Calculated properties

Crystal & Symmetry & Method & Result \\
\hline
BaPdSn2Ge & #107 & r²SCAN & formation energy from the elements -0.64 eV/atom \\
SrCaTi2N4 & P4mm & r²SCAN & energy above hull (E_hull) 10 meV/atom; cohesive energy 5.66 eV/atom; ρ 4.15 g cm⁻³ \\
LaPt2SbAs & #129 & r²SCAN & Fermi-level DOS including spin-orbit effects 0.29 per eV per atom \\
Mg3ZrCd4 & #123 & r²SCAN & Im ε_inter at ħω = 3 eV 19; Im ε_inter at ħω = 5 eV 3.0 \\
PtI2Cl2 & Cmmm & r2SCAN+rVV10 & minimum platinum–chlorine bond distance d_min 2.34 Å; minimum platinum–iodine bond distance d_min 2.67 Å \\
CsKNpS3 & #15 & r2SCAN+rVV10 & energy above hull (E_hull) 96 meV/atom; cohesive energy 4.28 eV/atom; ρ 4.14 g cm⁻³; DFT+SOC formation energy -1.642 eV/atom \\
LiSrPdF6 & #5 & r²SCAN & minimum palladium–fluorine bond distance d_min 1.93 Å; minimum lithium–fluorine bond distance d_min 1.97 Å; minimum strontium–fluorine bond distance d_min 2.40 Å \\
BaBi3Fe3TiO12 & #146 & r2SCAN+U & calculated electronic band gap 2.63 eV \\
Tb2Cr2C3 & #12 & r²SCAN & Tb-5d N(EF) per eV per Tb atom 0.35; Cr-3d N(EF) per eV per Cr atom 0.98; C-2p N(EF) per eV per C atom 0.085 \\
Sc3Sn & #59 & r²SCAN & Fermi-level DOS including spin-orbit effects 0.43 per eV per atom \\
Y5Mg3 & #123 & r²SCAN & Y 4d orbital occupancy per atom 2.3; occupied Y 4d band centre relative to EF -1.01 eV \\
BaAuAl2Ge & I4mm & r²SCAN & Fermi-level DOS including spin-orbit effects 0.27 per eV per atom \\
Mg8Pd2In & #12 & r²SCAN & D(EF) 0.33 per eV per atom \\
CuCrO4 & #74 & r2SCAN+rVV10 & conduction-band effective mass along a 1.8 mₑ \\
Ba2(NO3)(OH)3 & P-62m & r²SCAN & electric field gradient (EFG) Vzz at barium nuclei -7.36 ×10²¹ V/m²; η of the EFG at Ba 0.00; magnitude of the Ba quadrupole coupling constant 42.0 MHz; maximum barium nuclear quadrupole resonance (NQR) frequency 21.0 MHz; electric field gradient (EFG) Vzz at nitrogen nuclei -0.38 ×10²¹ V/m²; η of the EFG at N 0.00 \\
TlMgIO6 & #149 & r²SCAN & V/N 12.1 Å³ per atom \\